First-principles data

We ran rev-vdW-DF2 on one Cs atom on suspended single-layer 1H-TaS2 with one O substituting for S on the upper side (at the saddle point for penetration through the sheet) and found that its shortest cesium–tantalum distance is 3.14 Å and its sheet deformation energy is 6.32 eV.